one-shot HSE06 on r2SCAN+rVV10 orbitals and geometries predicts that a free-standing (-111) film of 6 cation layers cut from monoclinic (P21/c) HfO2 (bare, doped with 1 Ce for Hf per 44 Å² cell, dopants in the outermost cation layer) (remark: the same calculation in r2SCAN+rVV10 missed its lab check) has a segregation energy from the film's middle (negative if favorable) of -1.153 eV per Ce.